{"formula": "As3B6PSb2", "sg": "P3m1", "case": "neutral P monovacancy, supercell of 48 atoms", "xc": "r2SCAN", "net spin moment of the cell [μB]": 1}
{"formula": "CrN5Nb2Ta2", "sg": "I4mm", "xc": "MACE-MPA-0 (machine-learned potential)", "remark": "not the ground state; without LO-TO splitting", "top optical phonon [cm⁻¹]": 545}